Calculated properties

1. amorphous SiO2 on monolayer MoS2, Si atom (bonded to 4 O at 1.58 to 1.80 Å; 2.7 Å from the defect's centre; 3.8 Å into the amorphous SiO2 from the interface) at an O vacancy (charge +2; 1.8 Å into the amorphous SiO2 from the interface) in a stack: PBEsol ΔSCF on HSE06+D3(BJ) geometries (remark: atoms' shifts narrowly missed their lab check; one small model of the interface; includes a wider rearrangement of the stack; the frozen core made Si's shifts 12% too large in test molecules) Si 2p binding energy shift with respect to the same atom without the defect 2.05 eV, initial-state contribution to the Si 2p core-level shift relative to the same atom without the defect 2.19 eV, screening part of the defect-induced Si 2p core-level shift (same atom, with vs. without the defect) -0.14 eV
2. adsorbed O₂ on Ge(111):H with every surface Ge site bearing one H, coverage 0.80 per nm², reacted: O2H (with H from the surface, on Ge): r2SCAN+rVV10 (remark: not checked against measurements; other products may be lower) ΔE_ads, reactive, from the gas phase (exothermic < 0) -1.56 eV
3. wurtzite BeO, Be-site vacancy paired with a Ni dopant on a Be site (VBe–NiBe), in the lowest-energy configuration along its migration path: PBEsol (remark: a rival form or path lies close; not checked against measurements) relaxation volume for q = -2, EF at the VBM 11.2 Å3, trace of the relaxation volume tensor for q = -2, EF at the CBM -4.2 Å3
4. ZrO₂:Lu (6.25 cat%) in the monoclinic P21/c phase with compensating V_O on 1.56% of sites, coherent with the (111) plane of the polar phase at +2% biaxial strain, in its own most stable orientation, one SQS supercell (Zr₃₀Lu₂O₆₃): HSE06 on r2SCAN+rVV10 geometries (remark: not checked against measurements) top of the occupied states relative to that of the polar orthorhombic Pca2_1 film, anion-aligned -0.22 eV, E_CBM − E_CBM(polar Pca21 film), aligned at the anions -0.09 eV
5. non-crystalline HfO₂ layer over a non-crystalline Al₂O₃ underlayer, Hf atom (bonded to 6 O at 1.99 to 2.23 Å; 4.7 Å from the defect's centre; 1.6 Å into the amorphous HfO2 from the interface) at an O vacancy with added H (charge +3; 1.2 Å into the amorphous HfO2 from the interface) in a stack: r2SCAN ΔSCF on HSE06 geometries (remark: atoms' shifts narrowly missed their lab check; one small model of the interface; includes a wider rearrangement of the stack; atoms move off their sites; the passivant doesn't stay bonded at the defect; the frozen core made Hf's shifts 21% too large in test molecules) Hf 4f binding energy shift with respect to the same atom without the defect 0.20 eV
6. 3C-SiC (F-43m) with Se on 1.56% of the C sites (7.6×10²⁰ cm⁻³), periodic array of neutral dopants, at the undoped r2SCAN lattice, no spin-orbit coupling: TASK on r2SCAN geometries (remark: the same calculation in HSE06 missed its lab check) calculated bandgap shift upon doping, measured between the host-like band edges -0.112 eV
7. otherwise hydrogen-terminated diamond(110), reaction H(g) + SiH3* → SiH2* + H2(g) (abstraction by a radical) at a surface C atom, with an H-terminated C neighbour, 1.07 nm² supercell: rev-vdW-DF2//r2SCAN+rVV10 (remark: not checked against measurements) precursor-state adsorption energy before reaction (negative = bound) -0.06 eV, reaction energy from separated reactants to separated products -1.01 eV, reaction energy excluding product desorption (separated reactants to adsorbed products) -1.07 eV, desorption energy E_des (gaseous product) 0.06 eV
8. Si-O bond of Si(OH)₃-OCH₃ (model cluster of deposited SiO₂) cleaved in water by H₃PO₄, 3 additional explicit water molecules, 1 M etchant, associative mechanism: PBE0-D3(BJ)/SMD//B3LYP-D4 (remark: this method missed its lab check; the change with temperature is unreliable) log₁₀(k_TST/s⁻¹) per bond (80 °C, [etchant] = 1 M) 1.8, log₁₀(k_TST/s⁻¹) per bond (160 °C, [etchant] = 1 M) 1.8
9. reaction of H₃PO₄ with SnF₃–OSn(OH)₃ (model compound for SnO₂) that cleaves the Sn–O linkage in aqueous solution, extra explicit waters: 3, etchant: 1 M, path: new group binds to the metal first: ωB97M-V/SMD//B3LYP-D4 (remark: this method missed its lab check; rough, as its top isn't a saddle; the metal has fewer neighbors than in many solids, so may react far more easily than its film; the metal may hold too few waters; ωB97M-V's barriers on metals are below measured ones; forms with a further bridge, which can be much lower, were left out) ΔE‡_elec(gas) contribution to ΔG‡ (25 °C) 49.2 kJ mol⁻¹, implicit-solvent correction to the activation free energy at 25 °C 22.3 kJ mol⁻¹, zero-point correction to the Gibbs free energy barrier at 25 °C -1.7 kJ mol⁻¹, thermal enthalpy part of the Gibbs energy barrier at 25 °C -2.1 kJ mol⁻¹, entropic contribution (−TΔS‡) to the Gibbs free energy of activation at 25 °C 4.6 kJ mol⁻¹
10. splitting of surface-bound Si₂H₆ into surface-bound SiH₃SiH₂ and H on the Ni/Si-terminated (111) face of NiSi already carrying 6.9 adsorbed chlorine atoms per square nanometer, surface cell area 1.16 nm²: harmonic transition-state theory on optB88-vdW//rev-vdW-DF2 (remark: the same calculation in rev-vdW-DF2 missed its lab check on clean surfaces' barriers; the surface itself rearranges; any barrier to entering the layer is left out) log10 of the reactive uptake coefficient at 300 °C, excluding site blocking by the layer -4.2
11. α-Al2O3 in R-3c, Tc on Al's site, charge +1, spin 3/2, about C3 symmetry, nucleus: O with 3 Al at 1.88 to 2.05 Å and 1 Tc at 2.00 Å, 2.0 Å from the atom with the most spin, mean of 3 alike: DD-PBE0 on HSE06 geometries ¹⁷O isotropic hyperfine coupling constant -1.02 MHz, ¹⁷O dipolar hyperfine coupling T (A∥ = a_iso + 2T) 2.05 MHz, ¹⁷O CQ 2.80 MHz, spin-up minus spin-down electron count in the atom's Voronoi cell 0.062 electrons
12. gas-phase dissociative ionization e⁻ + SeCl(NEt2) → Se(NEt2) + Cl⁺ + 2 e⁻: r2SCAN-D4//ωB97X-D3(BJ) (remark: not checked against measurements) thermochemical reaction threshold ΔE(0 K) 15.59 eV
13. reactant complex of the gas-phase reaction MoH2Cp2 + SiH(OSiH3)3 → MoH(Si(OSiH3)3)Cp2 + H2, singlet; second reactant: a molecular model of a hydride; surface modeled: silica: PW6B95-D3(BJ)//ωB97X-D3(BJ) (remark: not checked against measurements) ΔH(298 K) relative to separated reactants -34.6 kJ mol⁻¹
14. near-interface O vacancy in Al₂O₃/Ge(001), 0.4 Å into the amorphous Al2O3 from interface 1, the upper (001) face of Ge against Al2O3, at a site bonded to 1 Al + 2 Ge, Fermi level at the VBM of Ge, against O2 molecules: HISS (remark: one site in one model; not converged with the cell's size; not checked against measurements) defect formation energy E_f for q = 0 3.13 eV
15. amorphous multicomponent oxide with In, Ga and Zn cations in a mole ratio of 4:1:1, In atom (with a share of the trapped electrons; neighbours O at 2.12, 2.20, 2.28 and 2.36 Å; nearest metal In at 3.16 Å; 1.87 Å from the defect) at an O vacancy holding one H (charge -1; as H on metal; the missing O was bonded to 4 In; nearest metals In at 1.9 Å, In at 1.9 Å, In at 2.2 Å, In at 2.7 Å and In at 3.9 Å): HSE06 on r2SCAN geometries (remark: such values missed their lab check, which had only other elements; a learned potential made the glass; it may ionize in a larger cell; metals trap two of the electrons, and in HSE06 such forms are almost never as stable as charge +1) ¹¹⁵In quadrupolar coupling constant C_Q -260 MHz, quadrupolar asymmetry parameter ηQ 0.66
16. splitting of surface-bound Co(CH₂CHCH₂)(CO)₃ into surface-bound Co(CH₂CHCH)(CO)₃ and H on the Co/Si-terminated (100) face of CoSi already carrying 5.1 adsorbed iodine atoms per square nanometer, surface cell area 1.56 nm²: optB88-vdW//rev-vdW-DF2 (remark: the same calculation in rev-vdW-DF2 missed its lab check on clean surfaces' barriers) transition-state energy relative to the adsorbed reactant 1.93 eV, ETS − E(gas-phase reactant) 1.39 eV
17. the reaction Si3H8* → SiH3SiH2* + SiH3* on Si-terminated CoSi2(111) precovered with 1.3 iPr-amd per nm², 1.49 nm² cell, iPr-amd: N,N'-diisopropylacetamidinate: RPBE//rev-vdW-DF2 (remark: a lower path, on which other bonds change too, may exist; only an estimate, as no saddle converged; the reactant is unbound in this method, so this means little) transition-state energy relative to the adsorbed reactant 1.65 eV
18. loss of CH₃ from adsorbed AlH(CH₃)₂, giving AlH(CH₃)* and CH₃*, on Al-terminated Al₃Ta(110) already carrying 8.6 CH₃O per nm², surface cell area 1.4 nm²: rev-vdW-DF2 (remark: this method missed its lab check on clean surfaces' barriers; the surface itself rearranges; the layer rearranges into a lower form than its reference; an adsorbed state may be short-lived; the layer rearranges into a higher form than its reference, and a lower one may exist; the layer has a lower arrangement that the search missed; only an estimate, as no saddle converged) transition-state energy relative to the separately adsorbed products 1.08 eV
19. Fe substituting for Ti at the 180° domain wall on (110) in tetragonal PbTiO₃, a and b locked to those of SrTiO₃, defect with q = -1 at (0.5, 0.5, 0.5) (non-polar parent cell, fractional), A_wall = 91 Å² per defect: r2SCAN+rVV10 (remark: not checked against measurements; uncorrected for its images' field, which can attract the wall) defect binding energy at the domain wall, where positive values favor binding 0.026 eV, absolute domain-to-domain energy difference of the defect 0.000 eV
20. Nb in Im-3m, He migration by the interstitial mechanism, path: the lowest for long-range travel: PBEsol (remark: this method makes the host too soft in shear; an unconfirmed saddle; this method missed its lab check) dE_m/dε for in-plane biaxial strain, (110) plane (ε > 0 in tension, min. over orientations) -9 meV/%, dE_m/dε for in-plane biaxial strain, (110) plane (ε > 0 in tension, max. over orientations) 2 meV/%, minimum strain derivative of the migration barrier over orientations, uniaxial stress along [100] (tensile strain positive) -3 meV/%, upper limit over orientations of the slope of hopping barrier versus tensile strain, uniaxial loading along [100] -1 meV/%
21. Al in Fm-3m, randomly placed In atoms on Al sites, 5.8 per 100 lattice sites, atoms at rest, averaged over directions: PBEsol + Kubo-Greenwood residual resistivity ρ0 1.4 μΩ·cm, specific residual resistivity of the defects ρ0/c 0.24 μΩ cm per % of sites
22. α-cristobalite SiO₂(101) surface with 4.9 single silanol groups per nm², band of the skeletal bend at O bonded to C and Hf (mixed with the skeletal bend at Hf bonded to five O; rock of CH3 bonded to C; 2 modes per cell) at the reacting site after the step O-H* + Hf(OEt)4 → O-Hf(OEt)3* + EtOH, cell area 1.6 nm²: rev-vdW-DF2 (remark: not checked against measurements; the product may have lower forms) absolute IR intensity A per cell (E-field perpendicular to the surface) 20 km/mol
23. reaction Rh(acac)(cod)* → Rh(cod)* + acac* on Rh(111) precovered with 11.4 Al per nm², 1.57 nm² cell, acac: acetylacetonate, cod: 1,5-cyclooctadiene: harmonic transition-state theory on rev-vdW-DF2 (remark: this method missed its lab check on clean surfaces' barriers; a bond is so stretched that an adsorbate may be little more than its pieces; the layer has a lower arrangement that the search missed; the search may have missed a lower arrangement of the layer; may be too fast, as any rise to the separated fragments isn't counted) log₁₀ of the forward rate constant kf (s⁻¹) at 200 °C 12.1, log₁₀ of the forward rate constant kf (s⁻¹) at 300 °C 12.2, log₁₀ of the forward rate constant kf (s⁻¹) at 400 °C 12.3
24. the reaction OH* → H* + O* on Si-terminated Mo3Si(110) precovered with 11.8 O per nm², 1.35 nm² cell: r2SCAN+rVV10//rev-vdW-DF2 (remark: the same calculation in rev-vdW-DF2 missed its lab check on clean surfaces' barriers; the surface itself rearranges; the layer has a lower arrangement that the search missed; the layer rearranges into a higher form than its reference, and a lower one may exist) transition-state energy relative to the adsorbed reactant 1.34 eV
25. reaction SiH3N(CH3)2* → SiH2N(CH3)2* + H* on Si-terminated IrSi(011) (axes b < a < c) precovered with 3.8 N(CH3)2 per nm², surface cell area 1.57 nm²: optB88-vdW//rev-vdW-DF2 (remark: the same calculation in rev-vdW-DF2 missed its lab check on clean surfaces' barriers; the layer rearranges into a higher form than its reference, and a lower one may exist; the clean surface's value is doubtful) TS energy shift, covered minus clean surface, gas-referenced 1.08 eV
26. polar orthorhombic (Pca21) Hf0.5Zr0.5O2 with S on 1.56% of the anion sites, stress-free, one quasi-random Hf16Zr16O63S cell: r2SCAN+rVV10 average low-frequency dielectric constant at constant strain 23.4, εaa(0) at fixed strain, a being the long axis 20.6, static relative permittivity εr along the b axis at constant strain 25.3, εcc(0) at fixed strain, c being the polar axis 24.2
27. amorphous SiO₂ with one OH group per six Si atoms (Si₃₆O₇₅H₆ model), one Cl2 molecule: transition-state theory on PBE0-D3(BJ) on r2SCAN+rVV10 geometries (remark: not checked against measurements; the glass is a bond-switching model; uncertain by an order of magnitude or more; a real film may be far more permeable; in some cells a lower path may be missing, or counted from a lower form of the glass) log10 P (P in mol m⁻¹ s⁻¹ Pa⁻¹, dilute gas, 200 °C, median of 5 cells) -30.6, log10 P (P in mol m⁻¹ s⁻¹ Pa⁻¹, dilute gas, 400 °C, median of 5 cells) -26.0
28. zinc-blende AlAs in F-43m, C on As's site next to a vacancy of As, charge 0, Cs symmetry, local vibrational mode: the 9th highest of 11 found about its light atoms, mostly of atoms other than the defect's C, in a phonon gap: r2SCAN (remark: the defect has a further local mode, which wasn't calculated) fractional contribution to the kinetic energy of the mode from one aluminum atom located 1.96 Å from the defect carbon 0.24, proportion of the vibrational mode's kinetic energy carried by an Al neighbour 2.04 Å away from the C of the defect (greatest share of 3 such neighbours) 0.11, KE(Al)/KE(mode) for Al at 2.04 Å from defect C (2nd highest ratio of 3 such atoms) 0.10, fraction of the mode's kinetic energy on an Al atom 2.04 Å from the defect's C (3rd largest fraction among 3 such atoms) 0.10, KE(defect C)/KE(mode) 0.10, fraction of the mode's kinetic energy on a nearby As atom 0.06
29. In₃AlAs₄ in P4̄3m, Ca dopant on an In site (CaIn), ordered alloy, at the chemical-potential limit that minimizes the defect formation energy, μ_Ca = -2.58 eV and μ_In = -0.67 eV referenced to the elements: r2SCAN+rVV10 with HSE06 band edges (remark: the defect may not keep this charge in a larger cell; not checked against measurements) formation energy (charge +1, Fermi level at VBM) 2.56 eV
30. Si–N bond cleavage in the silicon nitride cluster model Si(NHSiH₃)₂(NH₂)-NHSiH₃ by F⁻ with NH₄⁺ in aqueous solution, 3 more waters included explicitly, 1 mol dm⁻³ etchant with its components already associated, proceeds associatively: ωB97M-V/SMD//B3LYP-D4 (remark: this method missed its lab check; probably overstates the barrier, as another protonated group would leave first; ωB97M-V's Si-N barriers are far below those from measured etch rates) ΔE‡_elec(gas) contribution to ΔG‡ (25 °C) 100.6 kJ mol⁻¹, implicit-solvent correction to the activation free energy at 25 °C -34.4 kJ mol⁻¹, zero-point correction to the Gibbs free energy barrier at 25 °C -11.6 kJ mol⁻¹, thermal enthalpy part of the Gibbs energy barrier at 25 °C -2.8 kJ mol⁻¹, entropic contribution (−TΔS‡) to the Gibbs free energy of activation at 25 °C 5.9 kJ mol⁻¹
31. gaseous MgCp(tBu), name: (tert-butyl)(cyclopentadienyl)magnesium: binary-encounter-Bethe (BEB) theory on G0W0 levels//ωB97X-D3(BJ) (remark: not checked against measurements) peak position of the electron-impact ionization cross section 68 eV
32. HfB₂ in P6/mmm, vacancy-mediated Ag diffusion, substitutional on the Hf site, paired with V_Hf: r2SCAN (remark: not checked against measurements; may not be converged with the cell's size) vacancy–solute binding energy, positive for attraction -0.06 eV